| Crystal | Symmetry | System | Functional | Remark | Result |
|---|---|---|---|---|---|
| N11 Si6 Y3 | P4bm | +3% equibiaxial strain in (001) | MACE-MPA-0+D3(BJ) (machine-learned potential) | - | energy relative to the unstrained structure 22.77 meV atom⁻¹; average in-plane stress (tensile positive) 9.881 GPa |
| Ge1 N2 O1 Si1 | Cm | -0.8% equibiaxial strain in (100) | PBE | - | energy relative to the unstrained structure 1.533 meV atom⁻¹; average in-plane stress (tensile positive) -2.060 GPa |
| Ga1 In5 Sb6 | C2/m | sheared by +2.4% between the [010] and [001] axes | PET-OMat-S (machine-learned potential) | - | energy relative to the unstrained structure 0.128 meV atom⁻¹; shear stress 0.039 GPa |
| Mo4 S1 Te7 | Cm | +2% equibiaxial strain in (001) | rev-vdW-DF2 | - | energy relative to the unstrained structure 4.896 meV atom⁻¹; average in-plane stress (tensile positive) 1.601 GPa |
| Ge1 Sb1 Sc1 Se2 Te2 | I-4m2 | ε = +2.4% along [001], all other strain components zero | SevenNet-0 (machine-learned potential) | - | energy relative to the unstrained structure 3.926 meV atom⁻¹; σ (uniaxial, tension positive) 1.744 GPa |
| Bi2 S1 Te2 | - | 2D sheet, biaxial in-plane strain ε = +4% | PBE | - | energy relative to the unstrained structure 22.26 meV atom⁻¹; avg. in-plane σ2D (tension > 0) 2.728 N/m |
| 1T-HfS2 | P-3m1 | -1.5% biaxial strain in the (0001) plane, other dimensions held | PBE+D3(BJ) | - | energy relative to the unstrained structure 5.719 meV atom⁻¹; average in-plane stress (tensile positive) -2.782 GPa |
| Ge1 Ni2 | Pnma | +0.75% equibiaxial strain in (010) | CHGNet 0.3.0 (machine-learned potential) | - | energy relative to the unstrained structure 0.381 meV atom⁻¹; average in-plane stress (tensile positive) 0.698 GPa |
| O4 Si1 Sn1 | Cmmm | -1% equibiaxial strain in (001) | LDA | - | energy relative to the unstrained structure 2.795 meV atom⁻¹; average in-plane stress (tensile positive) -4.678 GPa |
| Ge2Si | Imma | +2.25% shear strain between [001] and [100] | GFN1-xTB (tight binding) | - | energy relative to the unstrained structure 1.690 meV atom⁻¹; shear stress 1.026 GPa |
| Mg1 O2 Zn1 | Pmc2₁ | ε = +1.6% along [100], all other strain components zero | rigid-ion Morse (force field) | - | energy relative to the unstrained structure 1.766 meV atom⁻¹; σ (uniaxial, tension positive) 2.953 GPa |
| O4 Ta1 Tl1 | Cmc2₁ | -0.8% equibiaxial strain in (001) | MACE-MPA-0 (machine-learned potential) | - | energy relative to the unstrained structure 1.218 meV atom⁻¹; average in-plane stress (tensile positive) -1.686 GPa |
| Mg4 S1 Se1 Te2 | P-42m | biaxially strained by +1% in the (001) plane, cell otherwise fixed | SCAN | - | energy relative to the unstrained structure 1.560 meV atom⁻¹; average in-plane stress (tensile positive) 0.945 GPa |
| Mo2 S2 Se1 Te1 | P3m1 | uniaxial strain ∥ [11-20]: +1% | PET-MAD-S 1.6+D3(BJ) (machine-learned potential) | - | energy relative to the unstrained structure 1.066 meV atom⁻¹; σ (uniaxial, tension positive) 1.692 GPa |
| TiSi2O6 | C2 | +0.5% biaxial strain in the (100) plane | PBE | - | energy relative to the unstrained structure 0.116 meV atom⁻¹; average in-plane stress (tensile positive) 0.299 GPa |
| As2 Ga1 In2 P1 | Cm | ε = +1% along [001], all other strain components zero | PBEsol | - | energy relative to the unstrained structure 0.830 meV atom⁻¹; σ (uniaxial, tension positive) 1.080 GPa |
| Al7 Co1 | Pmmm | +0.5% equibiaxial strain in (001) | SevenNet-l3i5 (machine-learned potential) | doubtful: it relaxed to a cell whose proportions differ from the given one's by over 8% | energy relative to the unstrained structure 0.161 meV atom⁻¹; average in-plane stress (tensile positive) 0.340 GPa |
| ferberite (FeWO4) | P2/c | +2% uniaxial strain along [001], other dimensions held | PET-OMat-S (machine-learned potential) | - | energy relative to the unstrained structure 3.496 meV atom⁻¹; σ (uniaxial, tension positive) 4.647 GPa |
| η2-AlCu | - | ε = +1.6% along [100], all other strain components zero | EAM (force field) | - | energy relative to the unstrained structure 2.954 meV atom⁻¹; σ (uniaxial, tension positive) 4.357 GPa |
| Ge1 O6 Si2 | C222 | uniaxial strain ∥ [100]: +0.5% | MACE-MPA-0 (machine-learned potential) | - | energy relative to the unstrained structure 0.146 meV atom⁻¹; σ (uniaxial, tension positive) 0.633 GPa |
| Ge1 Sn1 Te2 | Cm | biaxially strained by +2.25% in the (001) plane, cell otherwise fixed | PBE | - | energy relative to the unstrained structure 6.325 meV atom⁻¹; average in-plane stress (tensile positive) 1.373 GPa |
| Fe3 Mn1 Ni4 | P2/m | +1.5% equibiaxial strain in (001) | CHGNet 0.3.0 (machine-learned potential) | - | energy relative to the unstrained structure 2.840 meV atom⁻¹; average in-plane stress (tensile positive) 2.698 GPa |
| Ge3 N8 Si3 | Pm | uniaxial strain ∥ [001]: -3% | PBEsol | doubtful | energy relative to the unstrained structure 7.817 meV atom⁻¹ |
| Cd1 S2 Zn1 | P3m1 | ε = +3% along [11-20], all other strain components zero | PBEsol | doubtful: it includes the strain energy of another functional's geometry | energy relative to the unstrained structure 17.18 meV atom⁻¹ |
| Al2 In1 N3 | Cm | +0.8% equibiaxial strain in (100) | PBE | - | energy relative to the unstrained structure 1.401 meV atom⁻¹; average in-plane stress (tensile positive) 2.383 GPa |
| Al2 Ni1 Ru1 | P4mm | uniaxial strain ∥ [001]: +0.5% | SevenNet-l3i5 (machine-learned potential) | - | energy relative to the unstrained structure 0.154 meV atom⁻¹; σ (uniaxial, tension positive) 0.750 GPa |
| Co3Ni2Si10 | C2/m | +1% uniaxial strain along [010] | GFN1-xTB (tight binding) | - | energy relative to the unstrained structure 0.539 meV atom⁻¹; σ (uniaxial, tension positive) 1.048 GPa |
| double perovskite Ba2MgWO6 | Fm-3m | +1.6% biaxial strain in the (001) plane, other dimensions held | PBEsol | - | energy relative to the unstrained structure 5.691 meV atom⁻¹; average in-plane stress (tensile positive) 4.524 GPa |
| O4 Ti1 Zr1 | Pc | biaxially strained by -3.6% in the (010) plane, cell otherwise fixed | CHGNet 0.3.0 (machine-learned potential) | - | energy relative to the unstrained structure 37.58 meV atom⁻¹; average in-plane stress (tensile positive) -16.41 GPa |
| Li2 O7 Sr1 Ta2 | I4/mmm | ε = +3% along [001], all other strain components zero | PET-OMAD-S+D3(BJ) (machine-learned potential) | - | energy relative to the unstrained structure 2.983 meV atom⁻¹; σ (uniaxial, tension positive) 2.791 GPa |
| Ag1 Cu1 S1 | Cmcm | +3% equibiaxial strain in (001) | PET-OMat-S (machine-learned potential) | - | energy relative to the unstrained structure 12.92 meV atom⁻¹; average in-plane stress (tensile positive) 3.360 GPa |
| Ag3CuAl8 | C222 | -0.8% biaxial strain in the (001) plane | PET-OMAD-S (machine-learned potential) | - | energy relative to the unstrained structure 0.825 meV atom⁻¹; average in-plane stress (tensile positive) -1.016 GPa |